Q: What does HSE give for SnLi2F6 [No. 162]?
A: The computed minimum direct band gap is 7.787 eV.

Q: What does GGA-PBEsol give for Ag2ScSbS4 [No. 10] (remark: doubtful: the gap is so narrow that the bands may be crossed or inverted)?
A: The computed minimum direct band gap is 0.855 eV.

Task: estimate the LDA result for MoLu6O12 [No. 148] (on the lattice of Sc6MoO12).
Answer: computed minimum direct band gap 1.930 eV

Task: estimate the LDA result for GeHF3 [No. 173] (at 8 GPa).
Answer: computed minimum direct band gap 5.882 eV